First-principles data

Formula  Symmetry  Case  Theory  Result
NaO4I  C2/c  Li substituting for Na, 1 in 4  DFT-r2SCAN  substitution energy E_sub 0.30 eV
ZnCuLa4  P4/mmm, no. 123  (110)-oriented surface, slab thickness = 10.5 Å  r2SCAN+SOC  workfunction 2.78 eV